Relaxed structures from a DFT study of interstitial H near the interface of amorphous ZrO2 on amorphous Al2O3

They can include metastable forms and reference structures, such as a clean host or a free molecule. Learned potentials proposed many of the starting structures, and made any amorphous part.

A periodic cell (Al52HO158Zr40, net moment 1 μB), relaxed in HSE06:
251
Lattice="11 0 0 0 11 0 0 0 23.5601" pbc="T T T"
O 0.732 4.545 0.153
Zr 10.984 6.56 0.259
Zr 1.192 9.519 0.277
Zr 4.652 2.268 0.433
O 2.388 0.173 0.524
O 3.917 5.395 0.494
O 9.633 3.069 0.559
O 6.881 7.146 0.576
Zr 8.128 1.783 0.785
O 8.734 10.856 0.91
Zr 7.79 8.923 1.045
O 9.678 8.003 1.113
Zr 4.506 10.038 1.093
O 1.259 7.728 1.441
O 4.293 7.758 1.497
O 0.911 1.941 1.649
O 7.447 4.945 1.6
Zr 5.428 5.792 1.933
O 4.362 1.076 1.995
O 5.042 3.639 2.029
O 6.299 9.993 1.97
O 10.18 5.642 2.103
Zr 0.035 3.772 2.199
O 0.557 10.038 2.206
O 7.039 1.549 2.556
O 3.168 9.815 2.713
Zr 2.08 0.609 2.764
Zr 10.601 8.345 2.911
O 1.67 4.326 3.079
O 8.449 9.099 3.106
Zr 8.396 5.351 3.348
Zr 2.985 7.891 3.319
O 3.955 6.098 3.408
O 6.719 6.704 3.378
Zr 5.253 2.333 3.567
O 9.573 3.612 3.668
Zr 7.352 10.775 3.682
O 1.158 7.216 3.911
O 3.339 1.571 4.125
O 9.103 0.763 4.185
O 7.014 3.916 4.206
O 9.423 7.027 4.295
O 1.019 0.742 4.48
O 5.996 9.494 4.529
Zr 2.801 4.82 4.61
O 4.522 3.813 4.743
Zr 7.497 7.93 4.882
O 10.872 9.089 4.885
Zr 8.396 2.524 5.024
O 6.551 1.38 5.089
O 3.445 8.305 5.22
Zr 10.394 10.896 5.539
O 8.395 9.738 5.647
O 1.808 3.34 5.66
O 7.58 6 5.714
Zr 0.142 7.178 5.739
Zr 2.382 1.373 5.986
Zr 5.947 4.693 6.008
O 1.731 5.878 6.032
Zr 4.803 9.398 6.222
O 4.2 0.376 6.328
O 10.045 1.963 6.304
O 10.278 5.434 6.444
O 4.242 5.817 6.483
O 7.808 3.542 6.686
O 6.512 8.268 6.662
O 1.318 10.866 6.795
O 4.984 3.204 7.209
Zr 0.75 4.138 7.213
O 1.072 8.041 7.346
Zr 5.769 1.337 7.546
Zr 8.521 5.361 7.574
Zr 2.93 6.86 7.59
Zr 7.874 9.553 7.643
O 9.941 10.433 7.566
O 7.788 0.789 7.689
O 1.614 2.342 7.929
O 8.965 7.558 7.874
O 6.47 5.276 7.994
O 3.754 8.691 7.992
O 5.852 10.273 7.988
Zr 9.543 1.611 8.277
O 10.048 3.753 8.414
Zr 0.74 9.823 8.422
O 1.639 5.435 8.475
O 4.008 0.966 8.912
Zr 5.133 4.207 9.03
O 6.173 2.391 9.284
O 4.127 6.047 9.444
O 0.005 0.726 9.514
O 8.633 5.594 9.593
O 8.437 9.486 9.632
Zr 4.313 10.014 9.57
Zr 2.261 1.752 9.775
O 3.255 3.618 9.752
O 2.188 10.399 9.797
Zr 9.406 7.515 9.959
O 0.073 8.689 10.024
O 8.977 2.207 10.129
O 5.787 8.508 10.201
O 2.293 7.381 10.313
Zr 2.198 5.326 10.447
Zr 9.629 4.097 10.634
O 0.849 3.778 10.66
O 5.772 10.966 10.752
O 5.611 4.057 11.079
O 10.591 6.104 11.129
Zr 4.486 7.268 11.097
Zr 5.587 1.909 11.159
Zr 7.263 9.683 11.242
Zr 10.186 0.868 11.461
O 3.674 1.627 11.468
O 3.656 9.104 11.457
O 8.384 7.886 11.619
Zr 1.552 8.934 11.552
O 1.279 1.455 11.746
O 8.207 0.399 11.962
O 8.253 4.484 12.17
O 3.245 5.901 12.2
O 6.15 6.562 12.236
O 10.189 2.749 12.261
Al 6.527 4.834 12.304
O 10.952 10.114 12.29
Al 0.888 3.203 12.371
Al 2.711 1.228 12.926
Al 10.767 6.298 12.886
O 6.455 2.131 12.967
O 1.137 7.468 13.028
Al 7.524 7.372 13.135
O 0.662 4.799 13.249
O 6.952 9.126 13.205
O 2.106 10.476 13.426
Al 8.111 1.359 13.538
O 2.207 2.911 13.555
O 9.09 6.358 13.719
O 4.241 0.647 13.815
Al 2.731 6.588 13.8
O 9.823 0.757 13.855
O 6.611 4.61 14.07
Al 8.405 4.572 14.144
O 3.557 8.185 14.138
Al 0.309 10.673 14.063
Al 5.614 1.525 14.412
Al 3.582 10.022 14.438
O 8.657 2.84 14.461
O 7.02 0.476 14.741
O 4.372 5.837 14.656
Al 1.508 4.097 14.851
O 6.756 7.325 14.91
Al 6.843 9.702 14.869
O 0.857 1.201 15.071
Al 10.23 2.13 15.084
Al 4.895 7.51 15.169
Al 5.38 4.586 15.318
O 1.94 5.839 15.266
O 10.803 9.658 15.431
O 10.83 3.834 15.523
O 5.166 9.505 15.456
O 5.217 2.767 15.619
O 8.219 9.179 15.848
O 8.43 5.208 15.973
Al 8.207 7.298 16.05
O 3.088 10.842 15.967
Al 2.166 1.356 16.224
O 2.375 3.199 16.177
O 9.97 7.085 16.407
O 9.656 1.228 16.493
Al 10.238 5.188 16.636
Al 9.317 10.431 16.563
Al 0.022 8.472 16.725
O 4.279 7.323 16.824
Al 2.251 6.264 17.001
O 5.824 4.874 17.059
Al 4.299 10.305 17.205
Al 5.509 2.375 17.391
O 1.596 7.928 17.364
Al 7.608 4.681 17.5
O 5.335 0.68 17.64
O 7.248 2.856 17.573
O 0.698 5.524 17.588
O 7.333 7.116 17.619
Al 8.549 1.69 17.742
O 7.996 0.033 17.768
O 2.429 1.55 17.938
Al 5.595 7.594 17.946
O 10.328 9.719 17.864
Al 2.493 3.394 17.97
O 9.563 4.362 18.122
O 3.152 5.172 18.084
O 5.457 9.301 18.175
O 2.914 10.077 18.413
O 4.362 3.151 18.578
Al 4.856 4.971 18.621
Al 6.753 10.341 18.763
Al 2.061 8.668 18.901
O 1.139 3.559 19.17
O 7.596 5.137 19.238
O 9.201 2.005 19.317
Al 0.11 5.06 19.266
O 5.286 6.582 19.313
Al 2.611 0.522 19.438
Al 8.013 6.969 19.367
O 7.626 8.911 19.505
Al 10.61 10.373 19.518
Al 8.773 3.807 19.746
O 9.731 6.875 19.666
O 0.804 0.627 19.777
O 0.634 8.982 19.9
O 2.985 7.913 20.179
O 6.643 0.384 20.278
O 1.057 6.219 20.306
Al 0.928 2.31 20.408
O 5.254 4.457 20.422
O 2.7 1.999 20.482
Al 3.887 3.26 20.596
Al 8.255 1.226 20.666
Al 10.958 7.561 20.686
O 3.764 10.636 20.738
O 9.385 10.722 20.711
O 7.663 2.965 20.837
O 10.183 4.199 20.76
Al 5.778 6.093 21.076
Al 2.648 6.323 21.071
O 7.275 7.045 21.057
Al 7.368 8.775 21.206
Al 3.908 8.902 21.331
Al 5.211 0.439 21.411
O 2.921 4.558 21.395
O 4.991 2.275 21.602
O 5.689 9.306 21.667
Al 6.356 3.467 21.793
O 4.388 6.972 21.867
O 0.456 2.446 22.127
O 8.449 1.184 22.417
O 6.491 5.086 22.449
O 0.064 8.071 22.398
Al 10.34 3.865 22.591
O 8.289 9.255 22.576
Al 9.374 10.693 22.61
H 5.746 9.223 22.7
O 2.051 6.436 22.811
O 9.389 5.491 22.963
O 3.175 8.912 23.021
O 0.1 10.963 23.014
O 5.12 0.357 23.186
Al 2.51 4.589 23.179
Al 1.288 1.544 23.48
O 6.572 2.737 23.47
O 2.789 2.816 23.471
Al 7.726 5.7 23.541
Al 3.587 7.119 23.521

A periodic cell (Al52HO158Zr40, net moment 1 μB), relaxed in HSE06:
251
Lattice="11 0 0 0 11 0 0 0 23.5601" pbc="T T T"
O 0.737 4.531 0.151
Zr 10.982 6.548 0.268
Zr 1.232 9.511 0.253
Zr 4.645 2.203 0.388
O 6.864 7.13 0.425
O 2.408 0.174 0.502
O 9.621 3.07 0.549
O 3.904 5.371 0.515
Zr 8.122 1.792 0.775
O 8.79 10.866 0.917
O 9.622 7.93 1.15
Zr 7.858 9.067 1.067
Zr 4.575 9.995 1.078
O 1.248 7.725 1.43
O 4.329 7.706 1.499
O 0.921 1.928 1.633
O 7.44 4.995 1.573
O 4.372 1.052 1.99
O 5.025 3.615 2.024
Zr 5.361 5.693 1.99
O 6.332 10.05 2.025
O 10.188 5.609 2.089
Zr 0.05 3.753 2.201
O 0.573 10.037 2.186
O 7.068 1.57 2.57
Zr 2.103 0.593 2.738
O 3.191 9.789 2.672
Zr 10.607 8.365 2.907
O 1.673 4.324 3.091
O 8.487 9.148 3.13
Zr 8.41 5.373 3.334
O 6.74 6.74 3.319
Zr 2.995 7.89 3.327
O 3.958 6.079 3.444
Zr 5.251 2.309 3.558
O 9.58 3.624 3.668
Zr 7.358 10.797 3.736
O 1.16 7.236 3.909
O 3.347 1.553 4.117
O 9.118 0.789 4.195
O 7.015 3.945 4.184
O 9.424 7.029 4.28
O 1.034 0.725 4.465
O 5.992 9.489 4.537
Zr 2.796 4.798 4.641
O 4.527 3.793 4.739
Zr 7.491 7.938 4.867
O 10.86 9.091 4.891
Zr 8.405 2.55 5.016
O 6.553 1.395 5.096
O 3.447 8.309 5.213
Zr 10.401 10.906 5.538
O 8.38 9.762 5.646
O 1.803 3.325 5.667
O 7.564 6.017 5.695
Zr 0.138 7.181 5.739
Zr 2.384 1.359 5.979
Zr 5.945 4.689 6.004
O 1.719 5.875 6.033
Zr 4.807 9.393 6.234
O 4.202 0.371 6.328
O 10.049 1.981 6.309
O 10.268 5.438 6.439
O 4.224 5.802 6.477
O 7.801 3.561 6.673
O 6.518 8.268 6.662
O 1.316 10.865 6.792
O 4.984 3.203 7.21
Zr 0.734 4.129 7.22
O 1.071 8.04 7.345
Zr 5.765 1.339 7.557
Zr 8.511 5.381 7.57
Zr 2.92 6.856 7.6
Zr 7.874 9.556 7.644
O 9.939 10.438 7.562
O 7.785 0.795 7.696
O 1.604 2.341 7.935
O 8.966 7.565 7.867
O 6.462 5.284 7.985
O 3.753 8.685 7.993
O 5.852 10.271 7.989
Zr 9.542 1.611 8.279
O 10.037 3.759 8.415
Zr 0.735 9.827 8.428
O 1.629 5.429 8.476
O 4.009 0.968 8.912
Zr 5.129 4.21 9.03
O 6.172 2.397 9.287
O 4.122 6.049 9.44
O 0 0.721 9.516
O 8.629 5.604 9.587
O 8.435 9.488 9.632
Zr 4.311 10.016 9.575
Zr 2.258 1.755 9.779
O 3.255 3.619 9.754
O 2.187 10.404 9.793
Zr 9.404 7.52 9.962
O 0.072 8.691 10.024
O 8.978 2.209 10.127
O 5.786 8.513 10.2
O 2.29 7.383 10.305
Zr 2.193 5.331 10.452
Zr 9.626 4.102 10.633
O 0.847 3.779 10.656
O 5.769 10.971 10.754
O 5.609 4.066 11.077
O 10.592 6.107 11.123
Zr 4.486 7.27 11.095
Zr 5.585 1.915 11.165
Zr 7.262 9.688 11.245
Zr 10.18 0.874 11.465
O 3.672 1.625 11.471
O 3.654 9.103 11.453
O 8.386 7.891 11.621
Zr 1.549 8.937 11.559
O 1.275 1.46 11.744
O 8.199 0.409 11.959
O 8.253 4.489 12.157
O 3.246 5.906 12.199
O 6.152 6.574 12.23
O 10.187 2.757 12.258
Al 6.532 4.846 12.296
O 10.946 10.117 12.287
Al 0.886 3.209 12.37
Al 2.706 1.234 12.931
Al 10.767 6.3 12.882
O 6.446 2.138 12.971
O 1.136 7.472 13.023
Al 7.526 7.378 13.142
O 0.664 4.804 13.243
O 6.957 9.134 13.207
O 2.102 10.477 13.41
Al 8.104 1.369 13.539
O 2.205 2.918 13.549
O 9.094 6.358 13.71
O 4.225 0.662 13.838
O 9.819 0.765 13.847
Al 2.741 6.589 13.805
O 6.62 4.636 14.059
Al 8.408 4.584 14.146
O 3.55 8.192 14.136
Al 0.306 10.68 14.06
Al 5.606 1.537 14.426
Al 3.57 10.023 14.44
O 8.655 2.85 14.454
O 7.018 0.486 14.737
O 4.376 5.862 14.655
Al 1.508 4.093 14.854
O 6.761 7.334 14.915
Al 6.845 9.714 14.872
O 0.855 1.205 15.061
Al 10.227 2.138 15.08
Al 4.896 7.536 15.174
Al 5.395 4.617 15.312
O 1.94 5.837 15.266
O 5.165 9.508 15.441
O 10.805 9.665 15.428
O 10.824 3.844 15.518
O 5.221 2.814 15.593
O 8.22 9.187 15.849
O 8.424 5.227 15.972
O 3.05 10.799 15.971
Al 8.207 7.311 16.063
Al 2.16 1.335 16.229
O 2.366 3.183 16.174
O 9.973 7.1 16.4
O 9.647 1.238 16.486
Al 10.227 5.2 16.631
Al 9.324 10.438 16.559
Al 0.036 8.48 16.726
O 4.296 7.35 16.832
Al 2.228 6.263 17.003
O 5.829 4.899 17.059
Al 4.313 10.303 17.195
Al 5.502 2.398 17.359
O 1.607 7.935 17.377
O 5.299 0.715 17.512
Al 7.612 4.711 17.521
O 7.241 2.877 17.572
O 0.677 5.545 17.586
O 7.352 7.117 17.646
Al 8.531 1.697 17.734
O 8.006 0.029 17.764
O 2.413 1.534 17.94
O 10.335 9.721 17.86
Al 2.486 3.376 17.968
Al 5.608 7.6 17.957
O 9.537 4.388 18.115
O 3.138 5.171 18.068
O 5.517 9.32 18.163
O 2.955 10.069 18.431
O 4.351 3.151 18.551
Al 4.835 4.963 18.6
Al 6.842 10.281 18.804
Al 2.095 8.664 18.921
O 1.115 3.57 19.14
O 9.196 2.027 19.302
Al 0.105 5.086 19.267
O 7.596 5.155 19.277
O 5.267 6.568 19.308
Al 8.04 6.989 19.412
Al 2.614 0.52 19.46
O 7.713 8.89 19.55
Al 10.627 10.371 19.506
Al 8.78 3.819 19.748
O 9.76 6.836 19.69
O 0.802 0.633 19.769
O 0.647 8.978 19.901
O 6.677 0.422 20.222
O 3.011 7.911 20.212
O 1.082 6.221 20.309
Al 0.908 2.323 20.38
O 5.265 4.419 20.399
O 2.675 2.03 20.46
Al 3.901 3.23 20.599
Al 8.264 1.242 20.657
Al 10.98 7.559 20.697
O 9.412 10.757 20.693
O 10.205 4.191 20.751
O 3.674 10.673 20.791
O 7.707 2.98 20.877
Al 5.783 6.059 21.034
Al 2.671 6.32 21.075
O 7.247 7.059 21.093
Al 7.274 8.806 21.245
Al 3.962 8.922 21.341
Al 5.26 0.281 21.403
O 2.951 4.555 21.396
O 5.653 9.397 21.49
O 4.998 2.22 21.6
Al 6.342 3.428 21.774
O 4.436 6.945 21.906
O 0.45 2.433 22.116
O 8.426 1.155 22.421
O 6.484 5.053 22.423
O 0.07 8.069 22.414
Al 10.354 3.85 22.577
O 8.301 9.267 22.567
Al 9.403 10.688 22.553
O 2.057 6.42 22.811
O 9.403 5.468 22.936
O 3.202 8.884 23.042
O 0.12 10.949 22.996
O 5.174 0.326 23.204
Al 2.511 4.569 23.167
H 6.273 7.476 23.306
Al 1.296 1.529 23.457
O 6.565 2.744 23.481
O 2.791 2.799 23.455
Al 7.748 5.599 23.489
Al 3.579 7.097 23.527

A periodic cell (Al52HO158Zr40, charge -1), relaxed in HSE06:
251
Lattice="11 0 0 0 11 0 0 0 23.5601" pbc="T T T"
Al 7.722 5.622 -0.001
O 0.726 4.54 0.147
H 5.938 9.053 0.059
Zr 10.965 6.561 0.247
Zr 1.208 9.514 0.261
Zr 4.634 2.215 0.386
O 2.383 0.178 0.502
O 3.907 5.388 0.508
O 9.636 3.038 0.556
O 6.906 7.038 0.664
Zr 8.124 1.755 0.799
O 8.712 10.828 0.928
Zr 7.706 8.911 1.023
O 9.651 7.986 1.103
Zr 4.575 9.999 1.055
O 1.236 7.724 1.428
O 4.299 7.737 1.505
O 0.916 1.928 1.642
O 7.458 4.849 1.618
Zr 5.435 5.758 1.923
O 4.367 1.046 1.974
O 5.03 3.61 2.017
O 10.172 5.62 2.094
O 6.298 10.028 2.05
Zr 0.036 3.755 2.184
O 0.566 10.033 2.2
O 7.066 1.548 2.603
Zr 2.103 0.59 2.733
O 3.185 9.797 2.663
Zr 10.579 8.351 2.881
O 1.669 4.309 3.074
O 8.429 9.066 3.11
Zr 8.405 5.326 3.336
Zr 2.987 7.886 3.304
O 3.949 6.089 3.405
O 6.714 6.653 3.405
Zr 5.262 2.319 3.538
O 9.584 3.595 3.669
Zr 7.369 10.753 3.716
O 1.153 7.218 3.889
O 3.354 1.554 4.109
O 9.126 0.753 4.189
O 7.024 3.9 4.219
O 9.427 7.012 4.292
O 1.044 0.721 4.47
O 5.999 9.464 4.546
Zr 2.812 4.805 4.592
O 4.534 3.799 4.733
Zr 7.498 7.903 4.88
O 10.864 9.083 4.877
Zr 8.401 2.51 5.022
O 6.558 1.366 5.129
O 3.441 8.303 5.213
Zr 10.417 10.89 5.532
O 8.391 9.734 5.643
O 1.823 3.326 5.658
O 7.59 5.989 5.737
Zr 0.148 7.171 5.71
Zr 2.397 1.362 5.966
Zr 5.957 4.678 6.002
O 1.739 5.868 6.011
Zr 4.81 9.384 6.221
O 4.208 0.363 6.319
O 10.062 1.963 6.302
O 10.286 5.435 6.443
O 4.254 5.811 6.479
O 7.816 3.526 6.693
O 6.52 8.254 6.673
O 1.332 10.864 6.795
O 4.983 3.194 7.201
Zr 0.757 4.133 7.201
O 1.075 8.033 7.33
Zr 5.788 1.332 7.519
Zr 8.527 5.351 7.573
Zr 2.934 6.854 7.57
Zr 7.881 9.542 7.639
O 9.954 10.422 7.557
O 7.804 0.78 7.693
O 1.608 2.343 7.931
O 8.965 7.564 7.881
O 6.475 5.259 7.997
O 3.756 8.683 7.992
O 5.858 10.273 7.983
Zr 9.556 1.607 8.269
O 10.054 3.757 8.408
Zr 0.747 9.811 8.413
O 1.651 5.431 8.461
O 4.002 0.962 8.898
Zr 5.131 4.197 9.021
O 6.17 2.382 9.275
O 4.129 6.045 9.44
O 0.005 0.718 9.512
O 8.636 5.6 9.59
O 8.441 9.495 9.633
Zr 4.315 10.018 9.563
Zr 2.267 1.746 9.765
O 3.254 3.615 9.757
O 2.19 10.395 9.793
Zr 9.406 7.521 9.96
O 0.076 8.691 10.022
O 8.984 2.211 10.118
O 5.792 8.514 10.194
O 2.293 7.386 10.312
Zr 2.201 5.335 10.442
Zr 9.637 4.102 10.623
O 0.846 3.796 10.657
O 5.767 10.968 10.753
O 5.621 4.062 11.067
O 10.597 6.114 11.12
Zr 4.488 7.273 11.087
Zr 5.596 1.913 11.161
Zr 7.264 9.69 11.24
Zr 10.182 0.877 11.456
O 3.684 1.621 11.469
O 3.66 9.106 11.451
O 8.386 7.895 11.621
Zr 1.553 8.944 11.552
O 1.28 1.469 11.733
O 8.195 0.42 11.951
O 8.263 4.491 12.148
O 3.248 5.908 12.2
O 6.157 6.581 12.219
O 10.189 2.757 12.25
Al 6.544 4.854 12.279
O 10.942 10.123 12.285
Al 0.886 3.214 12.365
Al 2.709 1.243 12.924
Al 10.772 6.304 12.878
O 6.438 2.143 12.975
O 1.138 7.477 13.023
Al 7.525 7.384 13.144
O 0.658 4.805 13.246
O 6.96 9.141 13.206
O 2.096 10.49 13.398
Al 8.098 1.38 13.532
O 2.2 2.921 13.547
O 9.099 6.362 13.703
O 9.812 0.773 13.845
Al 2.744 6.6 13.806
O 4.211 0.678 13.859
O 6.631 4.669 14.042
Al 8.415 4.596 14.135
O 3.537 8.207 14.14
Al 0.299 10.69 14.059
Al 5.599 1.549 14.445
O 8.653 2.862 14.447
Al 3.553 10.032 14.438
O 7.019 0.498 14.733
O 4.378 5.898 14.658
Al 1.505 4.094 14.854
O 6.761 7.343 14.916
Al 6.842 9.73 14.868
O 0.841 1.212 15.069
Al 10.215 2.143 15.086
Al 4.894 7.568 15.183
Al 5.409 4.661 15.297
O 1.941 5.839 15.264
O 5.161 9.521 15.426
O 10.795 9.673 15.424
O 10.82 3.848 15.52
O 5.216 2.876 15.55
O 8.214 9.198 15.846
O 8.42 5.235 15.969
O 3.001 10.767 15.968
Al 8.197 7.324 16.075
Al 2.158 1.331 16.23
O 2.365 3.185 16.173
O 9.965 7.112 16.399
O 9.611 1.241 16.484
Al 10.218 5.204 16.63
Al 9.311 10.443 16.563
Al 0.027 8.493 16.724
O 4.316 7.396 16.845
Al 2.208 6.269 17.004
O 5.832 4.91 17.055
Al 4.313 10.319 17.174
O 5.227 0.782 17.33
Al 5.476 2.451 17.315
O 1.601 7.949 17.365
O 7.225 2.874 17.55
Al 7.615 4.693 17.512
O 0.664 5.56 17.584
Al 8.495 1.683 17.741
O 7.352 7.147 17.659
O 7.992 0.011 17.785
O 2.394 1.542 17.939
O 10.328 9.737 17.86
Al 2.487 3.384 17.97
Al 5.615 7.644 17.982
O 9.534 4.376 18.103
O 3.139 5.192 18.059
O 5.548 9.377 18.162
O 2.966 10.088 18.431
O 4.347 3.175 18.543
Al 4.84 4.994 18.606
Al 2.089 8.688 18.905
Al 6.902 10.232 18.885
O 1.106 3.588 19.129
O 9.172 2.027 19.301
Al 0.095 5.104 19.27
O 7.596 5.138 19.257
O 5.279 6.592 19.32
Al 8.035 6.959 19.427
Al 2.596 0.539 19.461
Al 10.611 10.388 19.521
O 7.742 8.849 19.611
Al 8.781 3.817 19.749
O 9.768 6.8 19.677
O 0.786 0.653 19.775
O 0.632 8.987 19.881
O 6.672 0.469 20.2
O 2.99 7.934 20.197
O 1.088 6.229 20.303
O 2.669 2.064 20.443
Al 0.9 2.351 20.383
O 5.267 4.439 20.402
Al 3.901 3.256 20.606
Al 8.264 1.25 20.678
O 10.211 4.187 20.75
Al 10.979 7.562 20.677
O 9.396 10.757 20.712
O 3.626 10.71 20.799
O 7.729 3 20.91
Al 5.761 6.058 21.091
Al 2.672 6.342 21.082
O 7.253 6.998 21.107
Al 7.221 8.73 21.299
Al 3.934 8.948 21.323
O 5.625 9.422 21.32
Al 5.24 0.298 21.372
O 2.944 4.571 21.4
O 4.996 2.239 21.592
Al 6.355 3.426 21.808
O 4.393 6.952 21.877
O 0.44 2.433 22.117
O 8.409 1.142 22.435
O 0.062 8.067 22.386
O 6.452 5.041 22.483
Al 10.335 3.848 22.588
O 8.271 9.225 22.579
Al 9.351 10.659 22.607
O 2.051 6.437 22.818
O 9.378 5.455 22.958
O 3.196 8.902 23.033
O 0.081 10.94 23.018
O 5.127 0.328 23.17
Al 2.509 4.591 23.175
Al 1.278 1.536 23.463
O 6.562 2.699 23.49
O 2.776 2.813 23.454
Al 3.601 7.114 23.518
